DFT results

formula  space group  system  theory  ΔE$_{sub}$ [eV]
orthorhombic AgCNS  Pnnm  Te substituting for S, 1 in 8  PBEsol  0.79